- AlB2-type yttrium diboride (10-10), a half-occupied layer of Y termination above B: r2SCAN mean in-plane tensile surface stress 1.6 N/m
- La7GaBi2N2 (103) (I4/mmm, No. 139), a half-occupied layer of La termination above Bi: r2SCAN+rVV10 mean in-plane tensile surface stress 0.8 N/m
- ZrP2 (Pnma), (100) surface, ending in 2 P over Zr: r2SCAN mean in-plane tensile surface stress 0.7 N/m
- Sr6Ge5N2 (Pmmn), (001) surface, ending in 2 Sr over 2 Ge: r2SCAN mean in-plane tensile surface stress 0.3 N/m